r²SCAN+D4+SOC predicts that LaAu$_2$In in P6$_3$/mmc, hexagonal (remark: doubtful: it includes the strain energy of another functional's geometry) has an enthalpy of formation of -0.78 eV per atom.
hybrid DFT (HSE06) gives AuNiSb in F$\bar{4}$3m, cubic (remark: doubtful: it includes the strain energy of another functional's geometry) an enthalpy of formation of -0.10 eV per atom.
PET-MAD-S 1.6 (machine-learned potential) gives Sc2Ru3Al in Cmmm an enthalpy of formation of -0.61 eV per atom.
vdW-DF-C09 predicts that CrSb$_3$Se$_8$ in R$\bar{3}$m, rhombohedral (remark: doubtful: it includes the strain energy of another functional's geometry) has an enthalpy of formation of -0.25 eV per atom.
r²SCAN+rVV10 predicts that TiMnS$_4$ in P2/m, monoclinic has an enthalpy of formation of -1.21 eV per atom.
DFT (PBEsol) predicts that La$_4$RhIn in C2/c, monoclinic has an enthalpy of formation of -0.42 eV per atom.
PET-MAD-S 1.6 (machine-learned potential) gives Cu$_3$Zn in P6$_3$/mmc, hexagonal an enthalpy of formation of -0.09 eV per atom. As measured, Cu3Zn (phase not stated) has a formation enthalpy of -30.1 kJ/mol (298 K).
r²SCAN+SOC predicts that HgZn$_7$S$_7$Te in Pm, monoclinic (remark: doubtful: it includes the strain energy of another functional's geometry) has an enthalpy of formation of -0.81 eV per atom.
mBEEF gives Hf3RhCu2 in P4/mmm (remark: doubtful: it includes the strain energy of another functional's geometry) an enthalpy of formation of -0.40 eV per atom.
r²SCAN+SOC predicts that LaPt2PdSi2 in P-3m1 has an enthalpy of formation of -1.01 eV per atom.
r²SCAN+SOC predicts that ZrIrP in Pnma, orthorhombic (remark: doubtful: it includes the strain energy of another functional's geometry) has an enthalpy of formation of -1.25 eV per atom.
SevenNet-0 (machine-learned potential) gives Y$_3$LaO$_6$ in R$\bar{3}$, rhombohedral an enthalpy of formation of -3.48 eV per atom.
DFT (PBEsol) gives ZrNiSi in P4/nmm an enthalpy of formation of -0.94 eV per atom.
DFT (PBEsol) predicts that ScHfP$_2$ in R$\bar{3}$m, rhombohedral has an enthalpy of formation of -1.48 eV per atom.
r²SCAN+D3(BJ) gives AlIn$_7$Se$_8$ in Cm, monoclinic an enthalpy of formation of -0.68 eV per atom.
GAM gives Pb$_4$SnTe$_5$ in I4/mmm, tetragonal (remark: doubtful: it includes the strain energy of another functional's geometry) an enthalpy of formation of -0.23 eV per atom.
DFT (PBEsol) predicts that TiMo$_2$Al in F$\bar{4}$3m, cubic has an enthalpy of formation of -0.19 eV per atom.
PET-OMat-S (machine-learned potential) gives Ca$_3$ZnAl$_3$Sn$_2$ in P$\bar{6}$2m, hexagonal an enthalpy of formation of -0.41 eV per atom.
DFT (PBEsol) gives Pt5Ni4 in I4/mmm an enthalpy of formation of -0.05 eV per atom.
DFT-LDA predicts that Ti$_3$Ru$_3$Ir$_2$PtSn$_3$ in Imm2, orthorhombic (remark: doubtful: it includes the strain energy of another functional's geometry) has an enthalpy of formation of -0.57 eV per atom.
PET-OMAD-S (machine-learned potential) predicts that YSc4Pd5 in P4/mmm has an enthalpy of formation of -0.89 eV per atom.
rev-vdW-DF2 predicts that YPd$_5$Al$_2$ in I4/mmm, tetragonal (remark: doubtful: it includes the strain energy of another functional's geometry) has an enthalpy of formation of -0.92 eV per atom.
SevenNet-l3i5+D3(BJ) (machine-learned potential) gives Sr$_2$CN$_2$F$_2$ in P$\bar{3}$m1, trigonal an enthalpy of formation of -2.28 eV per atom.
PET-OMat-S (machine-learned potential) gives B$_4$Si$_4$Ge$_4$As$_3$P in P2, monoclinic an enthalpy of formation of -0.01 eV per atom.